Simulation summary

| compound | symmetry | functional | result |
|---|---|---|---|
| Rh₂Mg₃Si | Fd-3m | DFT (r2SCAN) | principal EFG component Vzz at the Si site -2.50 ×10²¹ V/m²; ηQ(Si) 0.00 |
| Ga₈PdLa₂ | P4/mmm | DFT (r2SCAN) | (ρλ)_max (worst transport axis) 31.5 ×10⁻¹⁶ Ω m² |
| Zn₃CoBa | Pm-3m | DFT (r2SCAN) | minimum Co–Zn interatomic distance 2.36 Å; minimum Ba–Zn interatomic distance 3.34 Å |
| Cr₃NaS₅ | C2/m | r2SCAN shifted to the HSE06 gap | n(0) 2.78; electronic part of the relative permittivity (εel) 7.75; optical constant n at 589 nm 3.20; optical birefringence (λ → ∞) 0.157; refractive-index anisotropy at 589 nm 0.253; threshold energy for direct absorption of 1 per micrometer 2.39 eV |